Computed values

When In2GaAlO6 in P-6m2 is calculated with HSE06@PBE, the theoretical largest gap near EF is 3.480 eV and the theoretical E_LUMO − E_HOMO is 3.480 eV.